Calculated properties

Q: What does r2SCAN+rVV10 give for Hf$_{0.5}$Zr$_{0.5}$O$_2$:Er (6.25 cat%) in the monoclinic P21/c phase with compensating V_O on 1.56% of sites (clamped to the polar phase's (111) plane at 0% biaxial strain, in its own lowest orientation, one quasi-random Hf15Zr15Er2O63 cell) (remark: the monoclinic phase is strongly distorted)?
A: The effective coordination number around Er is 6.5, the mean bond length of erbium atoms is 2.278 angstrom, the effective coordination number around Hf is 6.2, the mean bond length of hafnium atoms is 2.117 angstrom, the effective coordination number around Zr is 6.2 and the mean bond length of zirconium atoms is 2.131 angstrom.